Relaxed structures from a DFT study of these cases:
- an O vacancy with 2 N in place of 2 O beside it near the interface of monoclinic HfO2(001) on amorphous SiO2
- an O vacancy near the interface of monoclinic HfO2(001) on amorphous SiO2

They can include metastable forms and reference structures, such as a clean host or a free molecule. Learned potentials proposed many of the starting structures, and made any amorphous part.

A periodic cell (Hf50N2O175Si39, charge +3, net moment 1 μB), relaxed in HSE06:
266
Lattice="11.4649 0 0 0.1224 11.5557 0 0 0 26.6217" pbc="T T T"
O 10.513 1.815 0.117
O 0.555 4.062 0.051
O 2.903 8.62 0.084
O 7.966 8.821 0.113
O 3.464 11.302 0.104
O 1.204 6.725 0.203
O 6.168 4.121 0.314
O 2.811 2.275 0.521
O 9.665 5.278 0.536
O 0.618 9.294 0.496
Hf 5.711 11.376 0.649
O 7.475 0.233 0.652
O 5.486 6.99 0.77
Hf 3.573 6.761 0.915
Hf 10.028 8.997 0.958
Hf 0.811 2.215 1.209
Hf 7.776 4.47 1.233
Hf 9.151 0.769 1.407
Hf 4.735 3.166 1.373
Hf 2.422 10.076 1.539
Hf 0.154 5.572 1.562
Hf 6.85 7.981 1.665
O 1.221 0.298 1.808
O 8.324 2.667 1.83
O 3.634 4.885 1.771
O 5.864 9.709 1.897
O 10.663 7.343 2.02
O 5.493 1.446 2.39
O 10.155 10.677 2.432
O 0.928 3.764 2.54
O 7.773 6.151 2.465
O 3.304 8.344 2.579
O 8.64 8.658 2.734
O 10.85 1.728 2.75
O 6.327 4.013 2.829
O 1.688 6.258 2.831
O 3.866 10.944 2.802
O 3.537 2.818 3.229
O 10.351 5.098 3.235
O 8.174 0.539 3.315
O 1.255 9.708 3.271
O 5.918 7.563 3.504
Hf 0.354 11.526 3.647
Hf 7.155 2.266 3.663
Hf 2.643 4.596 3.664
Hf 9.525 6.946 3.688
Hf 4.858 9.325 3.73
Hf 3.987 1.03 4.021
Hf 10.876 3.332 4.13
Hf 6.342 5.671 4.147
Hf 1.791 7.916 4.114
Hf 8.694 10.282 4.103
O 1.958 0.729 4.467
O 8.873 3.018 4.516
O 4.346 5.364 4.493
O 6.682 10.025 4.469
O 11.253 7.542 4.593
O 5.878 1.278 5.062
O 1.319 3.603 5.104
O 8.232 5.901 5.119
O 10.571 10.519 5.107
O 3.665 8.213 5.182
O 11.163 1.433 5.357
O 6.61 3.736 5.391
O 2.087 6.05 5.416
O 8.978 8.357 5.385
O 4.391 10.681 5.365
O 3.615 2.033 5.914
O 1.393 8.99 5.934
O 10.515 4.363 5.958
O 8.313 11.266 5.985
O 5.986 6.566 6.064
Hf 1.615 1.721 6.267
Hf 8.5 4.023 6.308
Hf 3.966 6.332 6.336
Hf 10.884 8.62 6.325
Hf 6.305 10.96 6.271
Hf 9.936 0.399 6.738
Hf 5.339 2.711 6.706
Hf 0.787 5.053 6.735
Hf 3.144 9.629 6.74
Hf 7.734 7.324 6.751
O 6.742 9.102 7.095
O 8.991 2.203 7.157
O 4.382 4.494 7.158
O 11.338 6.848 7.242
O 2.23 11.45 7.17
O 6.226 1.031 7.698
O 1.656 3.367 7.715
O 8.606 5.646 7.76
O 4.047 7.938 7.801
O 10.932 10.25 7.759
O 0.146 1.268 7.939
O 4.812 10.503 7.942
O 7.042 3.609 7.985
O 2.482 5.917 8.03
O 9.381 8.199 8.056
O 2.022 9.238 8.542
O 8.922 0.084 8.648
O 4.248 2.359 8.582
O 11.155 4.711 8.597
O 6.718 7.023 8.698
Hf 7.904 1.848 8.893
Hf 3.333 4.169 8.918
Hf 5.765 8.8 8.883
Hf 1.125 11.058 8.878
Hf 10.219 6.484 8.998
Hf 4.703 0.532 9.31
Hf 0.091 2.895 9.301
Hf 7.124 5.17 9.391
Hf 2.576 7.492 9.388
Hf 9.456 9.798 9.419
O 7.476 9.594 9.714
O 5.118 4.856 9.838
O 2.708 0.061 9.92
O 9.611 2.468 9.877
O 0.586 7.065 9.921
O 6.579 0.805 10.287
O 1.976 3.096 10.29
O 8.968 5.359 10.367
O 4.491 7.694 10.426
O 11.359 10.039 10.446
O 0.374 1.002 10.453
O 7.314 3.269 10.537
O 5.203 10.164 10.47
O 2.861 5.526 10.609
O 9.711 7.901 10.742
O 4.286 1.508 11.149
O 11.239 3.846 11.241
O 2.251 8.879 11.177
Hf 2.242 1.397 11.428
O 9.107 10.737 11.38
O 6.742 6.055 11.534
Hf 9.19 3.66 11.575
Hf 4.763 5.796 11.611
Hf 0.169 8.119 11.585
Hf 7.102 10.461 11.583
Hf 6.121 2.174 11.814
Hf 4.043 9.189 11.807
Hf 10.766 0.09 11.859
Hf 1.508 4.601 12.008
O 7.26 8.692 12.321
Hf 8.372 7.048 12.38
O 5.048 3.87 12.483
O 1.535 6.807 12.469
O 9.652 1.588 12.814
O 2.559 2.966 12.802
O 7.174 0.621 12.884
N 0.961 0.671 12.978
O 7.652 3.017 13.033
O 4.061 7.593 13.044
O 5.157 10.64 12.962
O 9.312 5.029 13.06
O 10.531 7.127 13.117
O 0.422 9.622 13.066
O 3.285 5.299 13.291
Si 8.243 1.635 13.649
O 4.78 1.704 13.603
Si 3.975 3.227 13.56
O 0.435 4.824 13.623
Si 2.725 6.791 13.57
Si 10.559 5.643 13.929
N 1.245 9.873 14.051
Si 4.901 0.147 14.194
O 8.172 7.074 14.349
Si 0.643 0.044 14.479
O 10.674 11.169 14.847
O 3.633 11.273 14.869
O 2.171 7.372 14.974
O 3.832 3.531 15.088
O 8.125 1.551 15.254
O 5.974 0.184 15.376
O 10.402 5.475 15.521
Si 1.492 8.747 15.457
O 8.882 9.301 15.557
Si 8.255 7.787 15.784
O 1.34 0.446 15.866
O 11.418 8.795 15.868
Si 10.274 9.983 15.957
Si 6.801 1.306 16.222
Si 2.822 11.189 16.265
O 5.957 2.687 16.377
O 6.784 7.859 16.403
O 2.435 9.612 16.421
Si 4.588 3.558 16.511
O 4.801 5.122 16.797
O 9.133 7.071 16.957
Si 10.305 5.963 17.07
O 10.308 10.596 17.418
O 3.427 0.284 17.509
O 3.52 2.923 17.521
O 0.238 6.66 17.503
O 4.586 7.677 17.63
O 7.128 0.724 17.675
Si 6.089 8.284 17.791
Si 4.225 6.121 17.945
O 6.294 9.87 17.877
O 2.643 5.979 18.098
O 10.051 4.807 18.203
Si 3.103 1.639 18.389
O 1.536 1.609 18.709
Si 7.023 11.036 18.727
Si 1.251 6.439 18.753
Si 10.1 10.665 19.033
O 6.674 7.654 19.169
O 4.989 5.645 19.274
O 8.499 10.661 19.291
O 10.714 0.443 19.531
O 1.433 7.805 19.571
O 4.048 1.654 19.662
Si 10.744 4.455 19.672
O 0.654 5.304 19.72
O 10.824 9.414 19.759
Si 0.412 1.505 19.881
O 11.116 2.913 19.908
O 5.988 11.319 19.922
Si 6.167 6.407 20.069
O 7.405 5.428 20.327
Si 0.773 8.98 20.443
O 1.836 10.21 20.44
Si 4.866 0.75 20.717
O 9.817 4.861 20.926
O 1.207 1.063 21.241
O 5.884 1.701 21.506
O 5.495 6.809 21.492
O 3.698 0.014 21.593
Si 8.353 4.992 21.562
Si 2.212 11.284 21.61
O 5.269 4.177 21.99
O 0.545 8.535 21.989
O 7.791 3.57 22.156
Si 6.29 2.981 22.377
Si 5.062 5.678 22.568
O 8.318 6.162 22.703
O 1.718 10.621 23.025
O 3.565 5.788 23.097
Si 0.759 9.331 23.384
O 6.085 2.444 23.902
O 6.016 5.816 23.867
Si 7.414 6.575 23.996
O 10.792 9.783 23.963
O 10.156 0.674 24.341
O 7.15 8.14 24.259
O 11.249 2.96 24.421
O 1.729 4.644 24.358
Si 3.241 5.132 24.545
O 8.3 10.396 24.507
O 3.553 1.394 24.591
O 1.357 8.394 24.567
O 10.732 5.478 24.764
Si 9.828 10.743 24.805
Si 4.831 2.396 24.892
O 4.157 3.849 24.943
Si 0.352 4.332 25.057
Si 11.109 1.593 25.212
O 8.161 5.999 25.324
Si 7.304 9.384 25.287
O 1.148 1.072 25.706
O 3.473 6.176 25.702
O 5.97 10.162 25.72
Si 9.703 6.183 25.777
Si 2.788 1.073 25.981
O 10.164 7.688 26.027
Si 1.405 8.2 26.164
O 5.231 1.791 26.371
O 9.989 10.747 26.432

A periodic cell (Hf50N2O175Si39, charge +2), relaxed in HSE06:
266
Lattice="11.4649 0 0 0.1224 11.5557 0 0 0 26.6217" pbc="T T T"
O 10.511 1.821 0.123
O 0.552 4.068 0.057
O 2.892 8.626 0.088
O 7.959 8.825 0.122
O 3.462 11.308 0.11
O 1.191 6.732 0.203
O 6.163 4.13 0.322
O 2.804 2.281 0.526
O 9.659 5.283 0.542
O 0.609 9.3 0.498
O 7.47 0.239 0.653
Hf 5.705 11.384 0.666
O 5.469 7.001 0.781
Hf 3.556 6.767 0.934
Hf 10.02 9.003 0.969
Hf 0.805 2.22 1.22
Hf 7.77 4.474 1.246
Hf 9.143 0.775 1.416
Hf 4.731 3.172 1.386
Hf 2.415 10.081 1.548
Hf 0.147 5.578 1.573
Hf 6.839 7.984 1.678
O 1.215 0.304 1.81
O 8.318 2.671 1.833
O 3.627 4.887 1.776
O 5.859 9.717 1.905
O 10.651 7.346 2.023
O 5.485 1.445 2.391
O 10.145 10.68 2.43
O 0.92 3.768 2.546
O 7.762 6.155 2.471
O 3.296 8.35 2.582
O 8.631 8.659 2.742
O 10.842 1.732 2.754
O 6.318 4.014 2.836
O 1.688 6.264 2.828
O 3.859 10.947 2.809
O 3.534 2.823 3.237
O 10.346 5.104 3.241
O 8.166 0.544 3.318
O 1.246 9.713 3.271
O 5.908 7.568 3.511
Hf 7.147 2.271 3.679
Hf 2.633 4.601 3.678
Hf 9.515 6.952 3.704
Hf 4.848 9.33 3.746
Hf 0.345 11.531 3.658
Hf 3.979 1.033 4.035
Hf 10.868 3.336 4.144
Hf 1.781 7.922 4.125
Hf 8.681 10.285 4.113
Hf 6.332 5.674 4.163
O 1.95 0.731 4.468
O 8.863 3.027 4.515
O 4.336 5.37 4.495
O 6.67 10.024 4.478
O 11.243 7.549 4.593
O 5.871 1.283 5.064
O 1.312 3.609 5.108
O 8.224 5.907 5.126
O 10.559 10.527 5.1
O 3.654 8.22 5.185
O 11.156 1.438 5.358
O 6.602 3.74 5.396
O 2.077 6.056 5.414
O 8.969 8.361 5.396
O 4.385 10.688 5.375
O 3.606 2.031 5.919
O 1.381 8.996 5.929
O 10.505 4.36 5.966
O 8.299 11.261 5.985
O 5.975 6.566 6.072
Hf 1.605 1.718 6.283
Hf 8.489 4.027 6.324
Hf 10.872 8.62 6.342
Hf 6.295 10.953 6.294
Hf 3.951 6.334 6.352
Hf 9.922 0.4 6.742
Hf 5.331 2.71 6.72
Hf 0.78 5.053 6.751
Hf 7.721 7.329 6.776
Hf 3.128 9.633 6.755
O 8.966 2.199 7.144
O 6.725 9.102 7.112
O 4.369 4.49 7.153
O 11.325 6.847 7.239
O 2.223 11.457 7.175
O 6.212 1.026 7.699
O 1.65 3.358 7.715
O 10.915 10.256 7.741
O 8.592 5.642 7.769
O 4.031 7.937 7.802
O 0.131 1.266 7.94
O 7.029 3.607 7.988
O 2.468 5.91 8.023
O 4.798 10.497 7.964
O 9.372 8.195 8.067
O 2.001 9.244 8.523
O 8.899 0.083 8.636
O 4.245 2.36 8.593
O 11.157 4.71 8.603
O 6.707 7.027 8.707
Hf 7.893 1.849 8.899
Hf 3.326 4.175 8.928
Hf 5.734 8.796 8.921
Hf 1.102 11.063 8.896
Hf 10.223 6.487 9.027
Hf 4.69 0.53 9.336
Hf 0.089 2.887 9.315
Hf 7.126 5.174 9.407
Hf 2.546 7.505 9.403
Hf 9.433 9.806 9.43
O 7.447 9.585 9.733
O 9.601 2.496 9.84
O 5.112 4.878 9.82
O 2.7 0.044 9.936
O 0.567 7.066 9.916
O 6.575 0.804 10.287
O 1.974 3.104 10.29
O 8.974 5.358 10.38
O 4.458 7.724 10.439
O 11.333 10.032 10.387
O 0.36 0.98 10.466
O 7.312 3.271 10.538
O 5.174 10.16 10.514
O 2.856 5.529 10.598
O 9.703 7.899 10.759
O 2.205 8.85 11.118
O 4.287 1.495 11.166
O 11.243 3.837 11.244
Hf 2.227 1.4 11.443
O 9.099 10.729 11.371
O 6.742 6.07 11.515
Hf 9.203 3.632 11.58
Hf 4.757 5.833 11.594
Hf 0.163 8.136 11.627
Hf 7.094 10.442 11.611
Hf 6.128 2.169 11.82
Hf 3.944 9.25 11.852
Hf 10.941 11.535 11.924
Hf 1.513 4.6 12.009
O 5.072 3.89 12.449
Hf 8.388 7.03 12.385
O 7.307 8.69 12.361
O 1.533 6.793 12.457
O 9.669 1.562 12.773
O 2.59 2.984 12.798
O 7.185 0.607 12.888
N 0.996 0.715 12.972
O 7.673 2.995 13.029
O 4.053 7.61 13.015
O 0.376 9.684 12.96
O 5.151 10.656 12.99
O 9.325 4.998 13.065
O 10.528 7.099 13.136
O 3.308 5.313 13.267
Si 4.008 3.262 13.542
Si 8.281 1.612 13.631
O 4.832 1.742 13.61
O 0.449 4.809 13.632
Si 2.725 6.797 13.559
Si 10.567 5.617 13.938
N 1.493 9.855 13.889
Si 4.94 0.182 14.208
O 8.159 7.025 14.357
Si 0.884 11.476 14.416
O 10.75 11.118 14.774
O 3.694 11.393 14.937
O 2.172 7.347 14.96
O 3.906 3.597 15.067
O 8.188 1.548 15.242
Si 1.517 8.794 15.307
O 6.045 0.187 15.363
O 10.399 5.439 15.53
O 8.918 9.269 15.504
Si 8.269 7.776 15.769
O 11.462 8.762 15.805
O 1.344 0.38 15.852
Si 10.329 9.944 15.877
Si 6.862 1.311 16.206
O 2.495 9.573 16.338
Si 2.833 11.161 16.275
O 6.017 2.691 16.361
O 6.804 7.881 16.404
Si 4.64 3.548 16.497
O 4.849 5.098 16.855
O 9.131 7.054 16.954
Si 10.299 5.944 17.07
O 10.321 10.551 17.354
O 3.561 2.858 17.458
O 0.225 6.635 17.52
O 3.376 0.215 17.582
O 4.6 7.666 17.629
O 7.167 0.729 17.667
Si 6.096 8.291 17.787
O 6.287 9.88 17.884
Si 4.231 6.116 17.961
O 2.649 5.956 18.094
O 10.034 4.789 18.208
Si 3.108 1.624 18.376
O 1.543 1.684 18.704
Si 1.252 6.407 18.748
Si 7.049 11.041 18.711
Si 10.127 10.639 18.962
O 6.675 7.666 19.175
O 4.966 5.673 19.32
O 8.527 10.644 19.256
O 10.748 0.419 19.455
O 1.436 7.757 19.596
O 4.057 1.669 19.652
Si 10.733 4.436 19.67
O 0.66 5.256 19.708
O 10.844 9.397 19.719
Si 0.409 1.5 19.851
O 11.069 2.886 19.925
O 6.029 11.35 19.917
Si 6.164 6.43 20.084
O 7.4 5.443 20.335
Si 0.777 8.959 20.429
O 1.853 10.177 20.427
Si 4.875 0.759 20.7
O 9.815 4.867 20.928
O 1.202 1.036 21.208
O 5.869 1.714 21.516
O 5.511 6.833 21.519
O 3.704 0.006 21.563
Si 8.351 5.001 21.564
Si 2.218 11.267 21.583
O 5.263 4.194 21.998
O 0.528 8.541 21.983
O 7.783 3.58 22.158
Si 6.281 2.994 22.382
Si 5.063 5.695 22.581
O 8.316 6.168 22.711
O 1.726 10.616 23.006
O 3.565 5.807 23.109
Si 0.755 9.337 23.375
O 6.08 2.458 23.909
O 6.016 5.82 23.882
Si 7.412 6.582 24.003
O 10.793 9.8 23.958
O 10.148 0.685 24.349
O 7.145 8.147 24.267
O 11.25 2.966 24.428
O 1.723 4.657 24.36
O 8.298 10.398 24.512
O 3.549 1.403 24.598
Si 3.235 5.145 24.555
O 1.349 8.404 24.566
O 10.727 5.482 24.771
Si 9.826 10.75 24.809
Si 4.826 2.406 24.9
O 4.15 3.859 24.945
Si 0.35 4.34 25.066
Si 11.107 1.598 25.22
O 8.159 6.005 25.33
Si 7.299 9.391 25.298
O 1.144 1.071 25.706
O 3.464 6.184 25.715
O 5.966 10.171 25.727
Si 9.7 6.19 25.785
Si 2.784 1.078 25.988
O 10.157 7.696 26.028
Si 1.395 8.208 26.166
O 5.226 1.802 26.378
O 9.985 10.75 26.434

A periodic cell (Hf50N2O175Si39, charge +1, net moment 1 μB), relaxed in HSE06:
266
Lattice="11.4649 0 0 0.1224 11.5557 0 0 0 26.6217" pbc="T T T"
O 0.527 4.084 0.048
O 10.488 1.835 0.103
O 2.872 8.646 0.089
O 7.934 8.84 0.111
O 3.444 11.326 0.101
O 1.178 6.741 0.213
O 6.131 4.154 0.318
O 2.775 2.299 0.515
O 9.629 5.293 0.534
O 0.582 9.309 0.502
O 7.446 0.258 0.626
Hf 5.681 11.402 0.661
O 5.449 7.019 0.758
Hf 3.539 6.783 0.929
Hf 9.991 9.018 0.966
Hf 0.775 2.236 1.213
Hf 7.738 4.491 1.246
Hf 9.114 0.796 1.402
Hf 4.703 3.191 1.39
Hf 2.39 10.098 1.549
Hf 0.116 5.591 1.577
Hf 6.808 8 1.675
O 1.185 0.319 1.789
O 8.288 2.687 1.818
O 3.597 4.908 1.768
O 5.83 9.734 1.892
O 10.617 7.358 2.013
O 5.451 1.454 2.377
O 10.11 10.696 2.402
O 0.887 3.779 2.539
O 7.728 6.17 2.466
O 3.264 8.355 2.574
O 10.805 1.749 2.732
O 8.601 8.671 2.728
O 6.285 4.024 2.832
O 1.647 6.271 2.836
O 3.828 10.957 2.804
O 3.509 2.844 3.229
O 10.309 5.119 3.232
O 8.128 0.559 3.293
O 1.218 9.731 3.263
O 5.869 7.578 3.495
Hf 0.311 11.551 3.644
Hf 7.116 2.285 3.682
Hf 2.599 4.617 3.687
Hf 9.477 6.967 3.705
Hf 4.813 9.343 3.747
Hf 3.947 1.05 4.032
Hf 10.832 3.352 4.142
Hf 1.747 7.935 4.127
Hf 8.641 10.301 4.096
Hf 6.295 5.689 4.17
O 1.915 0.763 4.437
O 8.827 3.046 4.505
O 4.3 5.384 4.492
O 6.631 10.027 4.467
O 11.207 7.558 4.581
O 5.836 1.304 5.05
O 1.277 3.633 5.098
O 8.19 5.926 5.122
O 10.517 10.55 5.054
O 3.621 8.239 5.176
O 11.122 1.46 5.321
O 6.568 3.761 5.394
O 2.045 6.075 5.421
O 8.931 8.377 5.386
O 4.354 10.707 5.367
O 3.57 2.051 5.907
O 1.342 9.001 5.916
O 8.253 11.285 5.942
O 10.47 4.378 5.958
O 5.937 6.583 6.063
Hf 1.566 1.738 6.269
Hf 8.451 4.05 6.332
Hf 10.832 8.63 6.338
Hf 6.258 10.954 6.296
Hf 3.913 6.35 6.367
Hf 9.877 0.421 6.703
Hf 5.291 2.728 6.723
Hf 0.739 5.075 6.766
Hf 7.682 7.344 6.789
Hf 3.086 9.647 6.754
O 8.922 2.222 7.124
O 6.684 9.113 7.114
O 2.174 11.469 7.114
O 4.333 4.51 7.153
O 11.297 6.871 7.246
O 6.169 1.036 7.679
O 1.615 3.37 7.706
O 10.862 10.285 7.66
O 8.547 5.652 7.774
O 3.984 7.946 7.795
O 0.081 1.294 7.894
O 6.987 3.617 7.99
O 2.428 5.923 8.038
O 4.76 10.502 7.958
O 9.332 8.197 8.056
O 1.967 9.269 8.512
O 8.823 0.089 8.552
O 4.214 2.379 8.587
O 11.122 4.732 8.604
O 6.644 7.026 8.701
Hf 7.856 1.858 8.89
Hf 3.291 4.198 8.945
Hf 5.658 8.795 8.94
Hf 1.05 11.1 8.864
Hf 10.204 6.518 9.063
Hf 4.652 0.538 9.327
Hf 0.072 2.898 9.312
Hf 7.089 5.185 9.42
Hf 2.47 7.534 9.431
Hf 9.373 9.841 9.386
O 7.375 9.557 9.724
O 9.572 2.494 9.82
O 5.073 4.879 9.834
O 2.672 0.073 9.857
O 0.526 7.084 9.94
O 11.267 10.1 10.225
O 6.538 0.805 10.268
O 1.956 3.151 10.285
O 0.364 1.026 10.412
O 8.94 5.361 10.392
O 7.278 3.265 10.536
O 4.385 7.737 10.457
O 5.093 10.154 10.538
O 2.817 5.564 10.624
O 9.671 7.897 10.766
O 2.123 8.879 11.143
O 4.263 1.48 11.163
O 11.22 3.847 11.24
O 8.998 10.852 11.215
Hf 2.195 1.379 11.409
O 6.706 6.082 11.52
Hf 9.182 3.621 11.572
Hf 4.721 5.834 11.614
Hf 7.048 10.434 11.591
Hf 0.109 8.183 11.734
Hf 6.107 2.148 11.82
Hf 3.855 9.262 11.922
Hf 10.87 11.49 11.858
Hf 1.496 4.608 12.023
Hf 8.382 7.026 12.391
O 7.37 8.714 12.383
O 5.032 3.839 12.465
O 1.515 6.841 12.597
O 9.675 1.56 12.787
O 2.539 2.959 12.798
O 11.18 9.767 12.759
N 1.088 0.511 12.873
O 7.183 0.606 12.891
O 7.646 2.985 13.016
O 4.074 7.581 13.013
O 5.2 10.631 12.98
O 9.301 4.936 13.086
O 10.488 7.031 13.158
O 3.3 5.294 13.268
Si 3.965 3.187 13.543
Si 8.284 1.618 13.624
O 4.755 1.657 13.636
O 0.432 4.763 13.646
Si 2.76 6.78 13.628
Si 10.542 5.556 13.949
N 1.979 9.713 14.051
Si 5.004 0.112 14.236
Si 1.04 11.242 14.314
O 8.134 6.972 14.373
O 10.961 11.015 14.897
O 3.873 3.543 15.069
O 2.401 7.246 15.127
O 3.931 11.066 15.09
O 8.239 1.608 15.243
O 6.154 0.22 15.342
O 10.385 5.359 15.545
Si 1.764 8.707 15.474
O 9.082 9.155 15.496
O 1.558 0.335 15.69
Si 8.318 7.729 15.771
O 0.188 8.643 15.773
Si 10.501 9.805 15.889
Si 6.915 1.358 16.198
O 6.034 2.721 16.348
Si 2.925 11.095 16.34
O 6.864 7.938 16.414
Si 4.648 3.565 16.475
O 2.536 9.536 16.64
O 4.841 5.131 16.78
O 9.123 6.966 16.978
Si 10.297 5.865 17.081
O 10.431 10.346 17.396
O 3.609 2.921 17.51
O 0.226 6.553 17.533
O 3.416 0.276 17.613
O 4.64 7.679 17.612
O 7.203 0.774 17.666
Si 6.128 8.323 17.782
Si 4.258 6.129 17.921
O 6.291 9.916 17.89
O 2.679 5.972 18.115
O 10.038 4.717 18.232
Si 3.13 1.675 18.395
O 1.559 1.741 18.705
Si 7.078 11.075 18.694
Si 1.258 6.354 18.759
Si 10.163 10.582 18.965
O 6.693 7.696 19.178
O 8.556 10.655 19.221
O 5.028 5.658 19.255
O 10.798 0.38 19.392
O 1.392 7.702 19.618
O 4.052 1.703 19.697
Si 10.742 4.386 19.692
O 0.689 5.179 19.708
Si 0.426 1.474 19.837
O 10.823 9.379 19.828
O 6.065 11.397 19.906
O 11.049 2.835 19.978
Si 6.184 6.438 20.057
O 7.425 5.464 20.332
O 1.874 10.112 20.439
Si 0.776 8.912 20.465
Si 4.887 0.766 20.704
O 9.83 4.857 20.945
O 1.223 0.985 21.183
O 5.489 6.826 21.478
O 3.849 11.524 21.546
O 5.87 1.707 21.554
Si 8.361 5.013 21.568
Si 2.241 11.224 21.572
O 5.25 4.195 21.981
O 0.553 8.494 22.02
O 7.774 3.598 22.163
Si 6.273 3.008 22.391
Si 5.047 5.699 22.554
O 8.318 6.187 22.707
O 1.743 10.597 23.005
O 3.552 5.818 23.089
Si 0.759 9.332 23.387
O 6.005 5.833 23.849
O 6.07 2.497 23.925
O 10.793 9.817 23.942
Si 7.398 6.6 23.991
O 10.132 0.696 24.331
O 7.121 8.162 24.255
O 11.242 2.979 24.414
O 1.699 4.691 24.351
Si 3.214 5.173 24.543
O 8.289 10.4 24.491
O 3.534 1.426 24.592
O 1.335 8.403 24.583
O 10.697 5.489 24.763
Si 9.815 10.759 24.793
Si 4.805 2.434 24.903
O 4.122 3.884 24.933
Si 0.329 4.356 25.059
Si 11.091 1.61 25.204
O 8.133 6.02 25.32
Si 7.28 9.408 25.288
O 1.126 1.078 25.685
O 3.444 6.217 25.697
O 5.949 10.194 25.71
Si 9.675 6.202 25.781
Si 2.764 1.096 25.98
O 10.135 7.707 26.017
Si 1.375 8.217 26.181
O 5.2 1.827 26.377
O 9.969 10.758 26.414
